Calculated properties

Sn substituting for Ir in amorphous Ir45Ta55, mean value over the sites sampled by r²SCAN (remark: this method missed its lab check; a learned potential made the glass; only 2 sites gave a value; sites were chosen for an easy hop of the host's atom) => ΔQ relative to Ir self-diffusion (ΔEm − Eb, vacancy mechanism, Eb > 0 for attraction) -0.70 eV
wurtzite ZnO, Se_O, lowest-energy configuration for each charge state by DD-r2SCAN (remark: not checked against measurements) => transition level ε(2+/+) measured from the VBM 0.58 eV, pressure coefficient of the (+2/+1) charge transition level with respect to the valence band edge -28 meV/GPa, linear pressure coefficient of E_CBM − ε(+2/+1) 44 meV/GPa
α-quartz SiO2(10-10) with 7.6 vicinal silanols per nm², after replacing 7.6 OH per nm² by Cl, removal of one surface atom as SiCl4(g), cell area 1.31 nm² by r2SCAN+rVV10 (remark: not checked against measurements; an upper bound) => E_removal (easiest site found, any ligands from the surface) 4.37 eV
beta-Ga2O3, Sr_Ga, Ga site type: 6 × O at mean 2.00 Å, spin polarization 2 μB at q = +1 and 1 μB at q = 0, metastable minimum used for q = 0 by HSE (remark: the same atoms are lower as another defect; the carrier changes its orbital on the way; from an extrapolated curve; such barriers missed their lab check, and real ones can be far lower) => electron capture barrier Eb (classical, CCD, initial charge state q = +1) 0.88 eV, Marcus activation energy for electron capture by the defect in charge state +1 1.25 eV
C1 Zr1 in Fm-3m, #225, vacancy-assisted Ni migration, occupying the C lattice site, associated with a missing C atom by optB86b-vdW on r2SCAN geometries (remark: the same calculation in r2SCAN missed its lab check) => diffusion activation energy at constant vacancy concentration 2.57 eV
Al1 Ni1 in Pm-3m, #221, Ta randomly substituted for Al, 6% of Al sites or 2.8 defects per 100 total sites, initial magnetic moments parallel, no phonons, isotropic average by LDA + Kubo-Greenwood on PBEsol geometries => ρ0↑ (↑ = spin parallel to the starting moments) 63 μΩ cm, single-spin-channel residual resistivity ρ0 (spin antiparallel to the initial magnetisation) 63 μΩ cm
MgZnSe2 in P-4m2, interstitial N, an ordered alloy, with the pure elements as reservoirs by HSE (remark: a lower state may be missing; not checked against measurements) => E_form (EF at midgap) 3.54 eV, favoured charge state with the Fermi energy at the middle of the band gap 0.00 e, formation energy at the VBM for charge state +1 2.53 eV, formation energy at the VBM for charge state 0 3.54 eV, formation energy at the VBM for charge state -1 5.08 eV
rutile GeO2 (P42/mnm) with a 2.08% Sb fraction on the Ge sublattice (7.5×10²⁰ cm⁻³), periodic dopants in charge state q = 0, undoped lattice parameters from r2SCAN, w/o SOC by TASK on r2SCAN geometries (remark: the same calculation in HSE06 missed its lab check) => EF − EV 4.120 eV, absorption-edge blueshift 0.899 eV, conduction-electron optical mass m_opt 0.438 mₑ, bare plasma frequency ωp 1.53 eV
cubic BN (F-43m) doped with C on 6.25% of the N sites (5.3×10²¹ cm⁻³), periodic dopants in charge state q = 0, undoped lattice parameters from r2SCAN, w/o SOC by TASK on r2SCAN geometries (remark: not checked against measurements) => impurity scattering potential for holes (rms matrix element times cell volume) at q = 1.23 Å⁻¹ and 0.47 eV from the valence band edge 81 eV Å³
F-terminated amorphous HfO2 (6.7 F nm⁻²), F atom (bonded to Hf of the surface) of reacted XeF2 (split into Xe (with no bond to the surface) and 2 × F (on Hf)), θ = 0.84 nm⁻² by r2SCAN on r2SCAN+rVV10 geometries (remark: one small patch, and a learned potential made the glass; the surface is metastable, as it has a lower form; other products may be lower) => Bader charge on F in the ground state -0.71 e, net Bader charge of the core-ionized fluorine atom, core-hole charge included 0.03 e, Bader electron gain ΔN of the adsorbate in response to core ionization (overestimates the transferred charge) 0.24
Si dangling bond with two Si and one O back bonds near the Si(001)/SiO2 interface, 1.2 Å into the Si from interface 1, total charge 0, reaction: Si-Cl + H2O → Si-OH + HCl by r2SCAN+rVV10 (remark: one path at one site in one model; an end point may not be fully relaxed; not checked against measurements) => forward reaction barrier 1.21 eV, reverse barrier 0.14 eV, EFS − EIS 1.07 eV
W substituting for Zn, with H added, near the a-Al2O3/a-InGaZn4O7 interface, distance from interface 1 into the amorphous InGaZn4O7: 6.9 Å by r²SCAN (remark: one site in one model; one charge is only metastable; the glass itself may hold the carrier; not checked against measurements) => (+5/+4) charge transition level above the a-InGaZn4O7 VBM 1.74 eV
Ru in P6_3/mmc, #194, cleavage along a (0001) plane doped with Fe at Ru sites, 3.95 Fe atoms/nm² (1 per 4 primitive surface cells), charge-neutral supercell, cleaved between atomic layers 2.13 Å apart, Fe on the relaxed cleavage surface by r²SCAN => work function φ (of the face with Fe) 4.87 eV
the reaction Si3H8* → SiH3SiHSiH3* + H* on Ru/Si-terminated CsCl-type RuSi(110) precovered with 6.2 CO per nm², 0.97 nm² cell by rev-vdW-DF2 (remark: the barrier may be too high, as the path starts above the reactants' lowest state) => stretched Si-H bond length in the TS geometry (bond breaking) 3.32 Å, rigid-slab imaginary frequency at the first-order saddle point, given as a positive number 392 1/cm, net Bader charge on the adsorbate in the activated complex -0.23 e, ΔE_ZPE‡ for the forward reaction -0.02 eV
Si(111), with one H on each top Si atom, reaction Si-H* + Zr(NMe2)4 → Si-Zr(NMe2)3* + HNMe2 (ligand exchange on a hydrogen-ended surface), 1.15 nm² cell by transition-state theory on rev-vdW-DF2//r2SCAN+rVV10 (remark: not checked against measurements; a lower path may exist) => decadic logarithm of the unimolecular rate constant (s⁻¹) for reaction of the adsorbed complex at 100 °C 6.4, decadic logarithm of the unimolecular rate constant (s⁻¹) for reaction of the adsorbed complex at 200 °C 7.8, decadic logarithm of the unimolecular rate constant (s⁻¹) for reaction of the adsorbed complex at 300 °C 8.7, decadic logarithm of the unimolecular rate constant (s⁻¹) for reaction of the adsorbed complex at 400 °C 9.3
GaN(10-10) with all Ga on-top sites singly occupied by NH2 and all N on-top sites by H, band of the antisymmetric N-H stretch of weakly hydrogen-bonded NH2 bonded to Ga (4 modes per cell) at the reacting site before the step N-H* + HfCl4 → N-HfCl3* + HCl, simulation cell of 1.0 nm² by rev-vdW-DF2 (remark: not checked against measurements) => infrared intensity I⊥ (per cell, field perpendicular to the surface plane) 0.2 km/mol
NH3-facilitated reaction of water with SiH2(OH)-SiH3 (a silicon cluster model) that breaks the Si–Si bond in aqueous solution, associative attack at 1 molar etchant, with 3 more water molecules included explicitly by DLPNO-CCSD(T)/CBS//B3LYP-D4 plus ωB97M-V/SMD solvation (remark: this method missed its lab check) => Gibbs energy change ΔG for forming the prereaction complex from the separated reactants at 25 °C 24.5 kJ mol⁻¹, ΔG at 25 °C from the separated reactants to the first transition state (Si–O bond formation with hydrogen transfer) 61.1 kJ mol⁻¹, G(first intermediate, adduct) − G(separated reactants) at 25 °C 52.7 kJ mol⁻¹, Gibbs energy change from the separated reactants to transition state 2 (Si–Si bond scission) at 25 °C 63.8 kJ mol⁻¹, G(INT2) − G(separated reactants) at 25 °C (bond broken, new group on the center) 39.2 kJ mol⁻¹, relative Gibbs energy of the third transition state (hydrogen transfer, 25 °C, separated reactants = 0) 45.3 kJ mol⁻¹
amorphous indium zinc oxide with an atomic In:Zn ratio of 2:1, In atom (bonded to 5 O; 3.95 Å from the defect) at interstitial H (charge +1; as a hydroxyl; nearest metals Zn at 2.5 Å, In at 2.6 Å, In at 2.7 Å, In at 3.1 Å and Zn at 3.1 Å) by HSE06 on r2SCAN geometries (remark: such values missed their lab check, which had only other elements; a learned potential made the glass; includes a lasting rearrangement of the glass) => ¹¹⁵In quadrupolar coupling constant C_Q 265 MHz
amorphous In2O3, O atom (of a hydroxyl; neighbours In at 2.11 Å (which has 6 O), In at 2.20 Å (6 O), In at 2.33 Å (6 O); H at 0.974 Å; 0.97 Å from the defect) at interstitial H (charge +1; as a hydroxyl; nearest metals In at 2.5 Å, In at 2.6 Å, In at 2.6 Å, In at 3.0 Å and In at 3.4 Å) by r²SCAN (remark: not checked against measurements; a learned potential made the glass; without the cell's charged background, about 0.2 eV higher per unit of positive charge; with the core hole its sign may differ) => initial-state O 1s binding energy relative to the average for oxygen in the defect-free film 1.49 eV, initial-state O 1s core-level binding energy shift relative to the same atom in the defect-free structure 2.01 eV
GeTe in R3m, polar rhombohedral structure, in shear on (01-1-1) along [10-11], other stresses relaxed by HSE06 on r2SCAN geometries (remark: on a coarse k-mesh that may miss the band edges) => Eg at σ_max(r2SCAN) 1.01 eV
alpha-Al2O3 in R-3c, N on O's site next to a vacancy of O, net spin 0 μB at charge +3 and 1 μB at charge +2, in a metastable form at charge +3 by HISS (remark: a lower electronic state was found; one vibration describes it poorly; such values missed their lab check) => electron–phonon coupling strength (Huang–Rhys factor) in charge state +3, from the geometry of charge state +2 34, effective harmonic phonon energy of the q = +3 potential energy curve in the +3/+2 configuration coordinate diagram 70 meV, electron–phonon coupling strength (Huang–Rhys factor) in charge state +2, from the geometry of charge state +3 90, effective harmonic phonon energy of the q = +2 potential energy curve in the +3/+2 configuration coordinate diagram 51 meV
Hf1 O4 Si1 in I4_1/amd, #141, vanadium on the Hf site, charge 0, spin 1/2, about D2d symmetry, nucleus: Si with 4 O at 1.63 Å, 3.55 Å from the atom with the most spin, mean of 4 alike by PBEsol on HSE06 geometries (remark: the isotropic part lacks core polarization) => isotropic HFCC of ²⁹Si 1.55 MHz, ²⁹Si dipolar hyperfine coupling T (A∥ = a_iso + 2T) 0.24 MHz
wurtzite Al0.67Sc0.33N(0001) film sandwiched between two Mo(110) electrodes under short-circuit boundary conditions, 8 cation planes thick, ordered alloy with zigzag chains of the rarer cation, at +1% biaxial strain, bcc Mo strained to fit the film, abrupt single-domain model, planes counted from the interface that the polarization points away from by r2SCAN+rVV10 (remark: not checked against measurements) => g(EF) for cation layer 1 0.049 per eV per cation, g(EF) for cation layer 2 0.0059 per eV per cation, g(EF) for cation layer 3 0.00079 per eV per cation, g(EF) for cation layer 4 0.00014 per eV per cation, g(EF) for cation layer 5 0.00030 per eV per cation, g(EF) for cation layer 6 0.0016 per eV per cation
Mn at the Cu(111)/Ta-terminated rock-salt TaN(111) coincidence interface, most compressed Cu site substituted (one solute per 0.72 nm²), 13:9 commensurate cells, misorientation 13.9°, TaN strains -2.3% and -2.3% by r²SCAN (remark: not checked against measurements; an idealized interface, with no sites tried inside the TaN; the partner has distorted) => impurity segregation energy with respect to the substitutional position in bulk Cu (negative = attractive) 0.33 eV
monoclinic ZrO2 in P2_1/c, #14, F_O-Sc_Zr, charge +1, spin 1/2, on the O site with 3 Zr at a mean 2.09 Å, about C1 symmetry, nucleus: Zr with 7 O at 2.05 to 2.24 Å, 2.19 Å from the atom with the most spin by DD-PBE0 on HSE06 geometries (remark: the isotropic part lacks core polarization) => anisotropic component (A∥ − A_iso)/2 of the ⁹¹Zr hyperfine tensor 0.58 MHz
amorphous indium zinc oxide with an atomic In:Zn ratio of 1:2, Zn atom (bonded to 4 O; 3.77 Å from the defect) at interstitial H (charge -1; as H on metal; nearest metals Zn at 1.6 Å, In at 2.2 Å, Zn at 2.4 Å, In at 3.1 Å and Zn at 3.1 Å) by r²SCAN (remark: not checked against measurements; a learned potential made the glass; usually not the lowest form at this charge; without the cell's charged background, about 0.2 eV higher per unit of positive charge; with the core hole its sign may differ) => initial-state Zn 1s binding energy relative to the average for zinc in the defect-free film -0.03 eV, initial-state Zn 1s core-level binding energy shift relative to the same atom in the defect-free structure 0.02 eV
the reaction Ir(MeCp)(chd)* → Ir(cyclo[CH2CHCHCHCHCH])(MeCp)* + H* on Ir(211), chd: 1,3-cyclohexadiene by r2SCAN+rVV10//rev-vdW-DF2 (remark: the same calculation in rev-vdW-DF2 missed its lab check; an adsorbate's ring lies on the surface, and has nearly left its metal; DFT didn't follow the whole path) => reaction barrier measured from the adsorbed reactant 1.00 eV
Ge substituting for Ga, with H added, near the a-HfO2/a-InGaZnO4 interface, distance from interface 1 into the amorphous InGaZnO4: 2.9 Å by TASK (remark: one site in one model; a metastable level in HSE06; the glass itself may hold the carrier; includes a wider rearrangement of the stack; the same calculation in HSE06 missed its lab check) => (+1/0) charge transition level above the a-InGaZnO4 VBM 1.77 eV
the reaction AlF3* → AlF2* + F* on Rh(100) by optB88-vdW//rev-vdW-DF2 (remark: this method puts whole depositions too far uphill) => reaction energy E_rxn, non-interacting separate adsorbates 0.80 eV
amorphous phase of InGaZnO4 (3 K/ps quench), O atom (bonded to 1 Ga and 3 Zn; 2.91 Å from the defect) at an O vacancy holding one H (charge -1; as H on metal; the missing O was bonded to 2 Ga and 2 Zn; nearest metals Ga at 1.6 Å, Zn at 1.7 Å, Zn at 2.0 Å, Ga at 2.5 Å and Zn at 3.4 Å) by HSE06 on r2SCAN geometries (remark: such values missed their lab check; a learned potential made the glass; it may ionize in a larger cell; metals trap two of the electrons, and in HSE06 such forms are almost never as stable as charge +1) => ¹⁷O quadrupolar coupling constant C_Q -3.85 MHz
zinc-blende GaP in F-43m, #216, Ir_Ga by DD-RSH-CAM => lower limit of the stable charge states -2 e
zinc-blende GaAs, Sn_As, q = +1, 2S = 2, no scattering by free electrons or holes by PBEsol (partly with r2SCAN force constants) + T-matrix and Boltzmann transport (remark: the same calculation in r2SCAN missed its lab check on dopants that give free carriers; the defect's scattering is probably a little low; leaves out scattering by the defect's spin or reorientation; rough, as its electronic state depends on the k-points) => lattice thermal conductivity at 300 K for a defect concentration of 1 × 10¹⁷ cm⁻³ 35.9 W/(m·K), κL at 300 K with 1 × 10¹⁸ defects/cm³ 35.4 W/(m·K), lattice thermal conductivity at 300 K for a defect concentration of 1 × 10¹⁹ cm⁻³ 32.1 W/(m·K), lattice contribution to the thermal conductivity at 300 K with 1 × 10²⁰ defects per cm³ 21.4 W/(m·K), 300 K lattice thermal conductivity at a defect density of 1E21 cm-3 9.62 W/(m·K)